DFT results

r²SCAN+rVV10 gives β-silver aluminate a highest hole effective mass in any crystal direction of 6.69 m0, an energy separation to the next band at the valence band maximum of 0.00 eV, a smallest splitting between the lowest and next conduction bands near the conduction band minimum of 3.34 eV, a smallest energy separation to the next band among states near the valence band maximum of 0.00 eV, an energy of the lowest opposite-spin conduction state above the conduction band minimum of 0.00 eV and an energy separation between the VBM and the opposite-spin valence band edge of 0.00 eV.

r²SCAN+rVV10 gives InZrF7 (P21) (remark: or more) a highest hole effective mass in any crystal direction of 50 m0.

r²SCAN+rVV10 gives CsTlSnCl6 (F-43m) a highest hole effective mass in any crystal direction of 2.08 m0, an energy separation to the next band at the valence band maximum of 0.00 eV, a smallest splitting between the lowest and next conduction bands near the conduction band minimum of 3.67 eV and a smallest energy separation to the next band among states near the valence band maximum of 0.00 eV.

r²SCAN gives ScWReO8 (P3m1) a highest hole effective mass in any crystal direction of 10.48 m0, an energy separation to the next band at the valence band maximum of 0.15 eV, a smallest splitting between the lowest and next conduction bands near the conduction band minimum of 0.00 eV and a smallest energy separation to the next band among states near the valence band maximum of 0.00 eV.

r²SCAN+rVV10 predicts that TlInF6 (R-3) has a highest hole effective mass in any crystal direction of 3.84 m0, an energy separation to the next band at the valence band maximum of 0.00 eV, a smallest splitting between the lowest and next conduction bands near the conduction band minimum of 5.00 eV and a smallest energy separation to the next band among states near the valence band maximum of 0.00 eV.

r²SCAN+rVV10 gives cristobalite-type boron arsenate a highest hole effective mass in any crystal direction of 3.39 m0, an energy separation to the next band at the valence band maximum of 0.30 eV, a smallest splitting between the lowest and next conduction bands near the conduction band minimum of 2.93 eV, a smallest energy separation to the next band among states near the valence band maximum of 0.00 eV, an energy of the lowest opposite-spin conduction state above the conduction band minimum of 0.00 eV and an energy separation between the VBM and the opposite-spin valence band edge of 0.00 eV.

r²SCAN+rVV10 predicts that YInF6 (Pmn2_1) (remark: or more) has a highest hole effective mass in any crystal direction of 50 m0.

r²SCAN+rVV10 gives AsClF4 (P1) (remark: or more) a highest hole effective mass in any crystal direction of 50 m0.

r²SCAN+rVV10 gives CaBiO2Cl (P2_1/m) a highest hole effective mass in any crystal direction of 2.62 m0, an energy separation to the next band at the valence band maximum of 0.54 eV, a smallest splitting between the lowest and next conduction bands near the conduction band minimum of 0.39 eV and a smallest energy separation to the next band among states near the valence band maximum of 0.27 eV.

r²SCAN+rVV10 predicts that vacancy-ordered double perovskite Tl2ZrCl6 (Fm-3m) has a highest hole effective mass in any crystal direction of 1.60 m0, an energy separation to the next band at the valence band maximum of 0.00 eV, a smallest splitting between the lowest and next conduction bands near the conduction band minimum of 0.00 eV and a smallest energy separation to the next band among states near the valence band maximum of 0.00 eV.

r²SCAN predicts that Ag2MgF4 (I4/mmm) has a highest hole effective mass in any crystal direction of 28.61 m0, an energy separation to the next band at the valence band maximum of 0.08 eV, a smallest splitting between the lowest and next conduction bands near the conduction band minimum of 3.94 eV and a smallest energy separation to the next band among states near the valence band maximum of 0.02 eV.

r²SCAN gives TlBiF8 (Cmmm) (remark: or more) a highest hole effective mass in any crystal direction of 50 m0.

r²SCAN+rVV10 gives cubic cesium titanium iodide a highest hole effective mass in any crystal direction of 1.09 m0, an energy separation to the next band at the valence band maximum of 0.00 eV, a smallest splitting between the lowest and next conduction bands near the conduction band minimum of 0.00 eV and a smallest energy separation to the next band among states near the valence band maximum of 0.00 eV.

r²SCAN+rVV10 predicts that LuBiCl6 (R-3) has a highest hole effective mass in any crystal direction of 2.69 m0, an energy separation to the next band at the valence band maximum of 0.40 eV, a smallest splitting between the lowest and next conduction bands near the conduction band minimum of 0.19 eV and a smallest energy separation to the next band among states near the valence band maximum of 0.29 eV.

r²SCAN+rVV10 predicts that lithium hexafluoroplumbate (R-3) has a highest hole effective mass in any crystal direction of 12.7 m0, an energy separation to the next band at the valence band maximum of 0.19 eV, a smallest splitting between the lowest and next conduction bands near the conduction band minimum of 5.00 eV and a smallest energy separation to the next band among states near the valence band maximum of 0.02 eV.

r²SCAN+rVV10 predicts that scheelite YLF has a highest hole effective mass in any crystal direction of 14.02 m0, an energy separation to the next band at the valence band maximum of 0.00 eV, a smallest splitting between the lowest and next conduction bands near the conduction band minimum of 0.02 eV, a smallest energy separation to the next band among states near the valence band maximum of 0.00 eV, an energy of the lowest opposite-spin conduction state above the conduction band minimum of 0.00 eV and an energy separation between the VBM and the opposite-spin valence band edge of 0.00 eV.

r²SCAN predicts that CaIn2O2Cl4 (C2/m) has a highest hole effective mass in any crystal direction of 12.79 m0, an energy separation to the next band at the valence band maximum of 0.11 eV, a smallest splitting between the lowest and next conduction bands near the conduction band minimum of 1.68 eV and a smallest energy separation to the next band among states near the valence band maximum of 0.00 eV.

r²SCAN+rVV10 gives LiAsTeO6 (P312) a highest hole effective mass in any crystal direction of 9.86 m0, an energy separation to the next band at the valence band maximum of 0.55 eV, a smallest splitting between the lowest and next conduction bands near the conduction band minimum of 2.24 eV and a smallest energy separation to the next band among states near the valence band maximum of 0.19 eV.

r²SCAN+rVV10 gives ilmenite-type magnesium metastannate a highest hole effective mass in any crystal direction of 3.20 m0, an energy separation to the next band at the valence band maximum of 0.17 eV, a smallest splitting between the lowest and next conduction bands near the conduction band minimum of 3.20 eV and a smallest energy separation to the next band among states near the valence band maximum of 0.01 eV.

r²SCAN+rVV10 gives YGaF6 (R-3) a highest hole effective mass in any crystal direction of 12.21 m0, an energy separation to the next band at the valence band maximum of 0.10 eV, a smallest splitting between the lowest and next conduction bands near the conduction band minimum of 1.60 eV, a smallest energy separation to the next band among states near the valence band maximum of 0.00 eV, an energy of the lowest opposite-spin conduction state above the conduction band minimum of 0.00 eV and an energy separation between the VBM and the opposite-spin valence band edge of 0.00 eV.

r²SCAN+rVV10 gives LiInGeO4 (P4122) a highest hole effective mass in any crystal direction of 5.59 m0, an energy separation to the next band at the valence band maximum of 0.00 eV, a smallest splitting between the lowest and next conduction bands near the conduction band minimum of 1.75 eV, a smallest energy separation to the next band among states near the valence band maximum of 0.00 eV, an energy of the lowest opposite-spin conduction state above the conduction band minimum of 0.00 eV and an energy separation between the VBM and the opposite-spin valence band edge of 0.00 eV.

r²SCAN+rVV10 predicts that PbCuAsS3 (Pmn21) has a highest hole effective mass in any crystal direction of 2.83 m0, an energy separation to the next band at the valence band maximum of 0.22 eV, a smallest splitting between the lowest and next conduction bands near the conduction band minimum of 0.14 eV, a smallest energy separation to the next band among states near the valence band maximum of 0.14 eV, an energy of the lowest opposite-spin conduction state above the conduction band minimum of 0.00 eV and an energy separation between the VBM and the opposite-spin valence band edge of 0.00 eV.

r²SCAN gives Bi(IO3)2Br (C2) a highest hole effective mass in any crystal direction of 2.94 m0, an energy separation to the next band at the valence band maximum of 0.23 eV, a smallest splitting between the lowest and next conduction bands near the conduction band minimum of 0.43 eV and a smallest energy separation to the next band among states near the valence band maximum of 0.11 eV.

r²SCAN+rVV10 gives ZnBeO2 (Pna2_1) a highest hole effective mass in any crystal direction of 3.76 m0, an energy separation to the next band at the valence band maximum of 0.05 eV, a smallest splitting between the lowest and next conduction bands near the conduction band minimum of 3.40 eV, a smallest energy separation to the next band among states near the valence band maximum of 0.00 eV, an energy of the lowest opposite-spin conduction state above the conduction band minimum of 0.00 eV and an energy separation between the VBM and the opposite-spin valence band edge of 0.00 eV.

r²SCAN gives PbIF (P4/nmm) a highest hole effective mass in any crystal direction of 0.90 m0, an energy separation to the next band at the valence band maximum of 0.70 eV, a smallest splitting between the lowest and next conduction bands near the conduction band minimum of 1.62 eV and a smallest energy separation to the next band among states near the valence band maximum of 0.44 eV.

r²SCAN+rVV10 predicts that Rb2SiCl6 (Fm-3m) has a highest hole effective mass in any crystal direction of 2.12 m0, an energy separation to the next band at the valence band maximum of 0.00 eV, a smallest splitting between the lowest and next conduction bands near the conduction band minimum of 3.14 eV and a smallest energy separation to the next band among states near the valence band maximum of 0.00 eV.

r²SCAN predicts that K2CdBr2F2 (I4/mmm) has a highest hole effective mass in any crystal direction of 9.38 m0, an energy separation to the next band at the valence band maximum of 0.00 eV, a smallest splitting between the lowest and next conduction bands near the conduction band minimum of 3.30 eV and a smallest energy separation to the next band among states near the valence band maximum of 0.00 eV.

r²SCAN+rVV10 gives PbSn(BO3)2 (R-3) a highest hole effective mass in any crystal direction of 2.36 m0, an energy separation to the next band at the valence band maximum of 1.06 eV, a smallest splitting between the lowest and next conduction bands near the conduction band minimum of 1.53 eV and a smallest energy separation to the next band among states near the valence band maximum of 0.70 eV.

r²SCAN+rVV10 gives Li2Al2TeO7 (R32) a highest hole effective mass in any crystal direction of 4.68 m0, an energy separation to the next band at the valence band maximum of 0.30 eV, a smallest splitting between the lowest and next conduction bands near the conduction band minimum of 3.29 eV and a smallest energy separation to the next band among states near the valence band maximum of 0.04 eV.

r²SCAN+rVV10 predicts that BeInF5 (Pnma) has a highest hole effective mass in any crystal direction of 10.64 m0, an energy separation to the next band at the valence band maximum of 0.04 eV, a smallest splitting between the lowest and next conduction bands near the conduction band minimum of 1.25 eV, a smallest energy separation to the next band among states near the valence band maximum of 0.00 eV, an energy of the lowest opposite-spin conduction state above the conduction band minimum of 0.00 eV and an energy separation between the VBM and the opposite-spin valence band edge of 0.00 eV.